* BaMnFe4O8 (P-31m): r2SCAN+U average volume per atom 13.0 Å³/atom
* SrB2O3F2 (P31m): an optimally tuned hybrid (PBE-based, with a spin-orbit correction) offset of the lowest direct gap above the band gap, calculated with the optimally tuned hybrid 0.15 eV
* K2Ni2TeO6 (Cmcm): r2SCAN+U ΔEf -1.53 eV atom⁻¹
* Sc5Cl8 (C2/m): r2SCAN meta-GGA mass per unit volume 2.64 g/cm^3, cohesive energy (E_coh) 4.41 eV atom⁻¹, density of states at the Fermi level 0.23 per eV per atom
* TbRuB2 (Pnma): DFT (PBE) (remark: 4f moments left out) net magnetization 0.00 μB/atom
* WNi2Os3 (P21/m), no spin: DFT (PBE) ΔEf 0.00 eV atom⁻¹
* Y2RuRhGa2 (Pmn21): DFT (PBE) compression modulus 107 GPa
* RbMn2Zn2As3 (P4mm): HSE06 hybrid DFT net magnetization 0.00 μB/atom
* LuTe3 (Cmcm): rev-vdW-DF2 net magnetization 0.00 μB/atom
* CaYNiSi2 (C2/m): r2SCAN meta-GGA average volume per atom 19.2 Å³/atom
* SiTeS (I2_12_12_1): r2SCAN meta-GGA net magnetization 0.00 μB/atom
* Ca2Zr3O8 (R-3m): r2SCAN meta-GGA mass per unit volume 4.27 g/cm^3, energy above the convex hull of competing phases 72 meV per atom, cohesive energy (E_coh) 6.94 eV atom⁻¹